First-principles data

| Formula | Space group | Case | Functional | Remark | Result |
|---|---|---|---|---|---|
| trigonal Cd3Zn3Se2Te4 | P3m1, no. 156 | - | DD-RSH-CAM | - | computed E_gap 1.16 eV |
| PdNi2Al | P4/mmm | -0.5% uniaxial strain along [001] | PBEsol+DMFT | - | max. long-lived d moment (PM state) 0.231 Bohr magnetons; largest unscreened (instantaneous) d-shell local moment 1.008 Bohr magnetons; quasi-particle mass in units of the bare band mass 1.856 |
| Ga3AlPN3 | Pm | -1.6% uniaxial strain along [100] | r2SCAN | without LO-TO splitting | top zone-centre optical mode 659 cm-1 |
| Fe2Ni3Pt | P4/mmm | - | SevenNet-l3i5 (machine-learned potential) | - | stiffness matrix element C44 105.0 GPa; isotropic Poisson ratio (VRH) 0.355; isotropic aggregate V_P 5.526 km/s; aggregate shear-wave velocity V_S 2.617 km/s; Debye temperature derived from elastic moduli 382.7 K |